According to r²SCAN+rVV10, the reaction C5H13O2Si* + H* → C3H8 + C2H6O2Si* at a full inhibitor layer of trimethoxy(propyl)silane (bound by Si(nPr)(OMe)3 + H* → SiC5H13O2* + CH4O; 1.8 per nm²) on TiN(111), with a full layer of O in the places of the next N, and H on one O in three (1.62 nm² cell) (remark: this method missed its lab check on layers' densities and losses; the gaseous product is hardly bound there) has a ΔEr (products adsorbed on the surface) of 1.77 eV.

At the HSE06-D3(BJ)//r²SCAN+rVV10 level, the ligand transfer F* + HCOOH → HCOO* + HF, which hands HCOO to a top Al atom (originally bonded to 3 O and 3 F) on fluorinated α-Al2O3(0001), with 15.3 F per nm² (1.37 nm² cell) (remark: not checked against measurements; the ligand ends on another atom) shows a net reaction energy including product desorption, relative to the separated reactants of 0.61 eV.

According to r²SCAN+rVV10//rev-vdW-DF2, H2O* + I* → HI* + OH* on Si-terminated tetragonal WSi2(112) (remark: not checked against measurements) has a surface reaction energy ΔE, each adsorbate in its own cell of 0.44 eV.

According to rev-vdW-DF2, the reaction Ru(chd)(CO)* → Ru(chd)* + CO* on Ru(10-15) (chd: 1,3-cyclohexadiene) (remark: this method puts whole depositions too far uphill) has a surface reaction energy ΔE, each adsorbate in its own cell of -0.37 eV.

At the optB88-vdW//rev-vdW-DF2 level, the reaction AlI* + H* → Al* + HI* on Mo(110) (remark: this method puts whole depositions too far uphill) shows a surface reaction energy ΔE, each adsorbate in its own cell of 1.95 eV.

At the rev-vdW-DF2//r²SCAN+rVV10 level, the reaction Ru(tmm)(CO)3 → Ru(tmm)(CO)2* + CO* (Ru(tmm)(CO)3 = tricarbonyl(trimethylenemethane)ruthenium) at a full inhibitor layer of pyridine (bound by pyridine → C5H4N* + ½ H2; 4.7 per nm²) on bare Cu(111) slab (A = 1.48 nm² per cell) (remark: not checked against measurements; a surface atom is drawn up, over an unknown barrier) shows a reaction energy before product desorption, relative to the separated reactants of 1.74 eV.

At the rev-vdW-DF2//r²SCAN+rVV10 level, the reaction [Cl]* + Hf(NMe2)4 → NMe2* + [Cl]Hf(NMe2)3 (Hf(NMe2)4 = tetrakis(dimethylamido)hafnium) at a full inhibitor layer of chlorotrimethylsilane (bound by SiMe3Cl → SiC3H9* + Cl*; 2.0 per nm²) on bare W(110) (1.48 nm² cell) (remark: not checked against measurements) shows a reaction energy before product desorption, relative to the separated reactants of -0.35 eV and an energy of the separated products relative to the separated reactants of 0.39 eV.

According to r²SCAN+rVV10//rev-vdW-DF2, the reaction Ta(CH3)* → Ta* + CH3* on N-terminated ε-TaN(10-11) (remark: this method puts whole depositions too far uphill) has a surface reaction energy ΔE, each adsorbate in its own cell of 0.55 eV.

At the RPBE//rev-vdW-DF2 level, Rh(111): SiHOC(CH3)(CHC(CH3)(O))* -> SiOC(CH3)(CHC(CH3)(O))* + H* (remark: not checked against measurements) shows a surface reaction energy ΔE, each adsorbate in its own cell of -0.11 eV.

According to PBE0-D3(BJ) on r²SCAN+rVV10 geometries, the reaction Si-O + HF → Si-F + H-O of one molecule with one Si-O bond in Hf2Si2O5N2 glass (at one 1.6 Å bond picked for a low transition state, with the attacked Si bonded to 3 O and 1 N, and the leaving O to 1 Si and 1 Hf at an angle of 137° to the bond) (remark: the same calculation in r2SCAN+rVV10 missed its lab check on reaction energies; a learned potential made the glass; other bonds change too; the search is unsure in glasses with a metal; the attacked bond doesn't fully break) has a ΔE_rxn (vs. free molecule + empty glass, negative = favourable) of -0.68 eV.

According to RPBE//r²SCAN+rVV10, the reaction SiH2(g) → SiH2* (addition to dangling bonds; the Si atom bridges the two sites) at two neighbouring atoms of a step's edge (bare Si and bare Si) on 2×1-reconstructed Si(001) with unrebonded SB steps, otherwise H-terminated (A = 4.73 nm² per surface cell) (remark: not checked against measurements; a structure isn't fully relaxed) has an overall reaction energy, from the separated reactants to the product of -3.29 eV.

At the RPBE//rev-vdW-DF2 level, cleavage of hydrogen from surface-bound CH3CH2CH2, with CH3CHCH2 and H both staying adsorbed, on Al3Ti(110) terminated by aluminum (remark: not checked against measurements) shows a surface reaction energy ΔE, each adsorbate in its own cell of 0.90 eV.

At the r²SCAN+rVV10//rev-vdW-DF2 level, dissociation of adsorbed N2 into 2 adsorbed N atoms on Ir(111) at a F precoverage of 13.6 nm⁻² (in-plane cell area 1.03 nm²) (remark: not checked against measurements) shows a surface reaction energy ΔE, each adsorbate in its own cell of 2.74 eV.

At the HSE06-D3(BJ)//r²SCAN+rVV10 level, the reaction O-H* + HfI4 → O-HfI3* + HI on methylated amorphous SiO2 with 2.8 Si-CH3/nm² and 1.4 OH/nm² (model of SiOCH) (A = 1.45 nm² per cell) (remark: not checked against measurements; one patch of a glass that a learned potential made; the slab may have a lower form) shows a reaction energy before product desorption, relative to the separated reactants of -1.09 eV, an energy of the separated products relative to the separated reactants of -0.56 eV, an energy of the separated products relative to the separated reactants, with surface annealing of -0.79 eV and a gaseous product desorption energy of 0.53 eV.

According to r²SCAN+rVV10//rev-vdW-DF2, the reaction CH3CHCH2* → CH2CHCH2* + H* on Co/Si-terminated CoSi(100) (remark: not checked against measurements; the slab's lower magnetic state isn't used) has a surface reaction energy ΔE, each adsorbate in its own cell of 0.04 eV.

According to rev-vdW-DF2 on r²SCAN+rVV10 geometries, the reaction Si-CH3 + H2 → Si-H + CH4 of one molecule with one Si-CH3 bond in OSG network (SiCOH) of composition Si22C22O33H66 with as many CH3 groups as silicon atoms (attack at the Si of one SiO3C1 unit, 1.84 Å bond taken as typical, leaving C attached to 3 H and 1 Si at 111°, 111° and 111° to this bond) (remark: the same calculation in r2SCAN+rVV10 missed its lab check on reaction energies; the glass is a bond-switching model) has an E_products − E_reactants (free molecule and empty glass as reactants, byproduct removed to the gas phase) of -0.06 eV.

According to rev-vdW-DF2, SiCl2OH(ads) → SiClOH(ads) + Cl(ads) on hexagonal MoSi2(10-11) (Si termination) (remark: not checked against measurements) has a surface reaction energy ΔE, each adsorbate in its own cell of -0.38 eV.

According to rev-vdW-DF2, the reaction cyclo[CH(SiH)CHCHCHCH]* → cyclo[CH(Si)CHCHCHCH]* + H* on Si-terminated C49-TiSi2(021) (axes a < c < b) (remark: not checked against measurements) has a surface reaction energy ΔE, each adsorbate in its own cell of -0.08 eV.

At the RPBE//rev-vdW-DF2 level, the reaction Al(dmap)(CH3)2* → Al(CH3)2* + dmap* on Al-terminated θ-CuAl2(001) (dmap: 1-dimethylamino-2-propoxide) (remark: this method puts whole depositions too far uphill) shows a surface reaction energy ΔE, each adsorbate in its own cell of 0.27 eV.

According to HSE06-D3(BJ)//r²SCAN+rVV10, the reaction MoO2Cl2 → MoO2Cl* + Cl* at a full inhibitor layer of butanethiol (bound by BuSH + OH* → C4H9S* + H2O; 5.2 per nm²) on a-InGaZnO4 (6.9 OH/nm²) (A = 1.16 nm² per cell) (remark: not checked against measurements; one patch of a glass that a learned potential made; the slab has a lower form) has a reaction energy before product desorption, relative to the separated reactants of -0.10 eV.

According to PBE0-D3(BJ) on r²SCAN+rVV10 geometries, the reaction Si-F + HCl → Si-Cl + HF of one molecule with one Si-F bond in FSG dielectric (SiOF) with [F] = 7 at.% (Si36F8O68) (one 1.58 Å bond selected for low TS energy, d(Si–F) = 1.58 Å and d(Si–O) = 1.60, 1.61, 1.61 Å at the attacked Si, leaving F bonded to 1 Si) (remark: the same calculation in r2SCAN+rVV10 missed its lab check on reaction energies; the glass is a bond-switching model) has an E_products − E_reactants (free molecule and empty glass as reactants, byproduct removed to the gas phase) of 0.44 eV.

At the HSE06-D3(BJ)//r²SCAN+rVV10 level, the reaction Br* + H* → HBr(g) (recombinative desorption) at the two atoms of one dimer (Ge-Br and Ge-H) on otherwise clean Si(001)-2×1 (2.36 nm² cell) (remark: not checked against measurements) shows a net reaction energy to the desorbed, separated products of 2.17 eV, a reaction energy to the adsorbed products, before desorption of 1.70 eV and a ΔE_des of the gaseous product of 0.47 eV.

According to optB88-vdW//rev-vdW-DF2, the elementary step Nb(CH3)3Cl2(ads) + H(ads) → Nb(CH3)3Cl(ads) + HCl(ads) on the Si-terminated (10-12) surface of NbSi2 (remark: this method puts whole depositions too far uphill) has a surface reaction energy ΔE, each adsorbate in its own cell of 1.16 eV.

According to optB88-vdW//r²SCAN+rVV10, the reaction triazole → C2H2N3* + H* (by N-H scission, opening one of the surface's Si-N bonds; triazole = 1,2,4-triazole) on amorphous Si3N4 with surface densities of 4.3 NH2 and 4.3 NH per nm² (A = 1.16 nm² per cell) (remark: not checked against measurements; its edge-sharing tetrahedra may be unusually reactive; one patch of a glass that a learned potential made; the slab has a lower form) has a reaction energy before product desorption, relative to the separated reactants of -1.00 eV.